Compound; Space group; System; Method; Remark; NH3 adsorption energy at a metal or metalloid cation site [eV]
trirutile Cr2WO6; -; (110) facet; r2SCAN; with the NH3 split; -2.09
FeTiO3; Cc, No. 9; (010) facet; r²SCAN+U; -; -1.52
Al4V2O9; P-3c1, No. 165; (01-12) facet; r²SCAN+U; -; -1.47
CaZr(BO3)2; R-3, No. 148; (10-14) facet, on: cation; r2SCAN; -; -1.41
NiTeO4; P2_1/c, No. 14; (11-1) facet; r2SCAN; with the NH3 split; -2.03
CaMnZr2O6; R3, No. 146; (10-11) facet, on: cation; r²SCAN+U; with the NH3 split; -1.31
orthorhombic GdMnO3; -; (100) facet; r2SCAN; -; -1.12
orthorhombic CaVO3; Pnma; (100) surface, on: cation; r²SCAN+U; -; -0.95